[r2SCAN+rVV10] initially bare anatase TiO2(001), after replacing 3.1 O per nm² by 2 F each, 1.28 nm² cell (remark: from a provisional projection; the starting surface has a lower form): mean ICOHP per F-Ti bond, added F with 1 Ti neighbors = -6.44 eV, mean fluorine–titanium bond order (ICOBI) for added fluorine bound to 1 Ti = 0.95